{"compound": "TiN (100) deposited on Ga (001)", "method": "r²SCAN+rVV10", "work of separation [J/m²]": 1.09, "shortest distance across [Å]": 2.12, "contact potential [eV]": -1.33}